We ran PBEsol on r²SCAN+rVV10 geometries on perovskite SrHfO3 with 1 Nb for Hf and 1 N for O in 8 formula units (lowest arrangement found, stress-free, space group P1, pseudocubic axes a ≤ b ≤ c) (remark: not checked against measurements) and found that its average niobium Born charge along a is 6.30 e, its bb component of the Born effective charge tensor averaged over Nb sites is 6.32 e, its average dynamical effective charge of niobium in the c direction is 6.52 e, its average oxygen Born charge along a is -2.83 e, its bb component of the Born effective charge tensor averaged over O sites is -2.84 e and its average dynamical effective charge of oxygen in the c direction is -2.71 e.